First-principles data

YRu3Si2 [P6/mmm], -2% biaxial strain in the (10-10) plane | DFT-r2SCAN (remark: doubtful) | density of states within about 0.2 eV of the Fermi energy 0.803 states/eV per atom
cubic NaCaTlSn [F-43m, #216] | RPA@r2SCAN | E_form -0.36 eV per atom
Ta3CrW2C3 [P3m1] | DFT-PBEsol | E_form -0.37 eV per atom
NiAuAgIn2 [P3m1], -1% uniaxial strain along [11-20] | DFT-r2SCAN | mean transverse strain ε_trans 0.456 %
monoclinic Zr2HfTaC2N2 [C2/m, #12], keeping the Ti2HfTaC2N2 lattice | DFT-r2SCAN | density of states within about 0.4 eV of the Fermi energy 0.249 states/eV per atom
orthorhombic MnCo4Ga3 [Pmmm, #47], under biaxial strain of +1.6% in the (100) plane | DFT-PBEsol | V/N 11.7 Å^3/atom
tetragonal Ta6Mo [I4/mmm, #139], at 6 GPa | EAM (force field) | V/N 17.1 Å^3/atom
Sc4PAsBi2 [Imma], C2/m order with 62% unlike pairs | MS0 (remark: doubtful: it includes the strain energy of another functional's geometry) | configurational energy relative to the ordered P2/m structure containing 46% unlike pairs 43.86 meV per atom
monoclinic Sc5GaN6 [C2/m, #12] | DFT-r2SCAN | V/N 11.2 Å^3/atom
Hf2Se5S [Pm] | HSE06+D3(BJ) | theoretical direct band gap 1.339 eV
scheelite-type calcium molybdate [I4_1/a, #88], shear strain of +6.75% between the [110] and [001] directions | DFT-r2SCAN | m_e* 2.78 m0
tetragonal Cs3NbO4 [I-42m, #121] | DD-r2SCANH | theoretical direct band gap 6.422 eV
MnFe2PdNi2 [P4mm] | MACE-MPA-0 (machine-learned potential) | E_form -0.03 eV per atom
rhombohedral Pt3Pd4 [R3, #146], keeping the Pt3Ni4 lattice | DFT-HSE06 | density of states within about 0.2 eV of the Fermi energy 1.175 states/eV per atom
trigonal Ag2SnSTe2 [P3m1, #156], keeping the In2SnSTe2 lattice | DFT-r2SCAN (remark: doubtful: this method may have relaxed the cell to another structure than the given one) | density of states within about 0.2 eV of the Fermi energy 0.608 states/eV per atom
rhombohedral RbFeF6 [R-3, #148], keeping the KFeF6 lattice | DFT-HSE06 | m_e* 3.90 m0